First-principles data

Q: What does HSEsol give for hexagonal Ca3Ag3As2P (P-62m, no. 189) (remark: doubtful: it includes the strain energy of another functional's geometry)?
A: The energy of mixing from CaAgAs and CaAgP in the P-62m structure is 5.458 meV/atom.